First-principles data

| Formula | Space group | Theory | Frequency of the highest polar LO mode [cm-1] |
|---|---|---|---|
| Cr3W(PO4)6 | P1 | r²SCAN+U and HSE06 | 1251 |
| alunite (KAl3(SO4)2(OH)6) | - | r2SCAN | 3677 |